Computed values

Q: What does r2SCAN give for Ti$_5$Al$_2$CN$_2$ in #160?
A: The bulk modulus B$_0$ is 174 GPa.

Task: estimate the PBEsol result for Mo$_3$Zn$_3$N in #227.
Answer: bulk modulus B$_0$ 237 GPa